{"compound": "cubic perovskite rubidium germanium iodide", "system": "keeping the CsGeI3 lattice", "method": "TPSS", "calculated band gap Eg [eV]": 0.7}
{"compound": "Ga3Al3As5Sb", "space_group": "P3m1", "system": "+2% biaxial strain in the (0001) plane, other dimensions held", "method": "PBEsol", "calculated band gap Eg [eV]": 0.0}
{"compound": "CoNi4Si10", "space_group": "Immm, orthorhombic", "system": "biaxially strained by -3% in the (100) plane, cell otherwise fixed", "method": "r2SCAN", "calculated band gap Eg [eV]": 0.0}
{"compound": "O6PbSrTi2", "space_group": "Pmm2, orthorhombic", "method": "GW (G0W0 from PBE)", "calculated band gap Eg [eV]": 3.6, "measured": "Pb0.5Sr0.5TiO3 (alloy): optical gap = 3.55 eV (film)"}
{"compound": "GaInSb2", "space_group": "Cm, monoclinic", "system": "Cm ordered phase, 54% dissimilar pairs", "method": "revPBE", "calculated band gap Eg [eV]": 0.0, "measured": "Ga0.5In0.5Sb (alloy, F-43m): band gap = 0.43 eV"}
{"compound": "cubic tungsten trioxide", "system": "+1.6% axial strain in the [001] direction", "method": "GW (G0W0 from PBE)", "calculated band gap Eg [eV]": 1.0, "measured": "unstrained WO3 (phase not stated): band gap = 2.8 eV (indirect, approximate)"}
{"compound": "NbSe8TaW2", "space_group": "Pmm2, orthorhombic", "system": "ε_biax = -1.2% in the (010) plane", "method": "SCAN", "calculated band gap Eg [eV]": 0.0}
{"compound": "Be2Mn", "space_group": "P6_3/mmc, hexagonal", "system": "biaxially strained by +1.6% in the (0001) plane, cell otherwise fixed", "method": "PBE", "calculated band gap Eg [eV]": 0.0}